single Ge atom adsorbed on a suspended 2H-WS$_{2}$ monolayer by dielectric-dependent range-separated hybrid r²SCAN -> stable charge state at midgap Fermi level 0.00 e, highest accessible stable charge state q 2 e, most negative thermodynamically stable charge 0.00 e
AlCl3 on clean Ir(111), coverage 0.98 × 10¹⁴ cm⁻², molecular state by r²SCAN+rVV10 -> shortest interfacial Cl-Ir bond, adsorbate Cl to substrate Ir 2.46 angstrom, shortest interfacial Al-Ir bond, adsorbate Al to substrate Ir 2.43 angstrom, largest change in Al–Cl bond distance upon adsorption 0.180 angstrom
wz-Al$_{0.75}$Sc$_{0.25}$N with Ti and compensating vacancies on 18.8% and 6.25% of the cation lattice sites, respectively, stress-free, one quasi-random Al24Sc12Ti9N48 cell by DFT-r2SCAN -> longitudinal bulk acoustic wave velocity along the c axis, open circuit 7.49 km/s
reaction Hf(MeCp)(NH2)* → Hf(MeCp)(NH)* + H* on Hf/N-terminated HfN(100) by r²SCAN+rVV10//rev-vdW-DF2 (remark: this method puts whole depositions too far uphill; the program warned about an electronic state) -> ΔE of reaction with adsorbates at infinite separation -0.43 eV
gas-phase dissociative ionization e⁻ + InH2(OiPr) → InH(OiPr) + H⁺ + 2 e⁻ by r²SCAN-D4//ωB97X-D3(BJ) (remark: not checked against measurements) -> reaction threshold energy from thermochemistry at 0 K 16.39 eV
amorphous HfO$_{2}$ with 2.5 S-for-O substitutions per nm² on its originally clean surface, reaction O(surface) + H2S(g) → S(surface) + H2O(g), 1.20 nm² cell by HSE06//r²SCAN+rVV10 (remark: not checked against measurements; a rebuilt layer, which a real surface needn't reach; one patch of a glass that a learned potential made) -> mean ΔE$_{rxn}$ from zero up to this coverage -0.23 eV, mean differential reaction energy over the coverage step from 0.8 per nm² to this coverage -0.11 eV
single ruthenium adatom on the (111) surface of rhodium with quarter-monolayer iodine coverage by RPBE (remark: not checked against measurements; the adatom is metastable, as it's lower once it enters or rearranges the surface; functionals disagree on its spin; the added element's arrangement is assumed) -> lowest hopping diffusion barrier 0.382 eV
monoclinic Ga$_{2}$O$_{3}$, C interstitial, charge +3, spin 1/2, about Cs symmetry, nucleus: Ga with 4 O at 1.79 to 1.97 Å, 2.4 Å from the atom with the most spin, mean of 2 alike by PBEsol on HSE06 geometries (remark: this charge is never the stable one) -> e²qQ/h for ⁶⁹Ga 41.8 MHz, net unpaired spin inside the atomic Voronoi polyhedron 0.013 electrons
gas-phase dissociative ionization e⁻ + Nb(OMe) → Nb⁺ + OCH3 + 2 e⁻ by r²SCAN-D4//ωB97X-D3(BJ) (remark: not checked against measurements; an atom's spin-orbit lowering may be too small) -> reaction threshold energy from thermochemistry at 0 K 11.15 eV
a-In-Zn-O (cation ratio In:Zn = 1:1), O atom (bonded to 1 In and 3 Zn; to 1 In and 2 Zn without the defect; 3.02 Å from the defect) at an O vacancy (charge 0; the missing O was bonded to 3 In and 1 Zn; nearest metals In at 2.0 Å, In at 2.4 Å, Zn at 2.6 Å, In at 2.8 Å and Zn at 3.4 Å) by DFT-r2SCAN (remark: such values missed their lab check; a learned potential made the glass) -> ¹⁷O quadrupolar coupling constant C_Q -2.12 MHz, quadrupolar asymmetry parameter η$_{Q}$ 0.47
interstitial O$_{2}$ molecule in a-GaZnO with Ga:Zn = 1:2, at a site beside a void where it rests at charge 0 as a triplet O2 molecule, with O bonded to no metal, and O bonded to no metal by DFT-HSE06 (remark: a learned potential made the glass; not checked against measurements, and a related check on crystals missed; one site in one model) -> (−2/0) defect level below the bottom of the conduction band 0.75 eV, (−1/0) defect level below the bottom of the conduction band 0.68 eV, (−2/−1) defect level below the bottom of the conduction band 0.82 eV
gas-phase reaction Ba(OEt)2 → Ba(OH)(OEt) + C2H4 by r²SCAN-D4//PBE0-D3(BJ) (remark: not checked against measurements) -> ΔH_298K for the reaction 65.1 kJ/mol